According to HSE03, PuTl3 (space group Pm-3m) has a D(E) averaged from about 0.4 eV below to about 0.4 eV above EF of 1.011 states/eV per atom and a largest atomic spin magnetic moment of 5.343 μ_B. At the DFT (r2SCAN) level, Ti2MoWAg6Al6 (space group Fmmm, #69) (-1.2% uniaxial strain along [010]) shows a D(E) averaged from about 0.4 eV below to about 0.4 eV above EF of 0.655 states/eV per atom, an energy difference ΔE with respect to the unstrained lattice of 0.787 meV/atom and a stress along the uniaxial loading direction (positive for tension) of -1.393 GPa. At the DFT (LDA) level, titanium boride (TiB12) (space group Fm-3m, #225) (on the lattice of HfB12) shows a D(E) averaged from about 0.4 eV below to about 0.4 eV above EF of 0.147 states/eV per atom. According to DFT (r2SCAN), RuPtAl2 intermetallic (space group Cmcm, #63) has a D(E) averaged from about 0.4 eV below to about 0.4 eV above EF of 0.297 states/eV per atom and an E − E(P4/mmm order, 67% unlike pairs) of 40.62 meV/atom.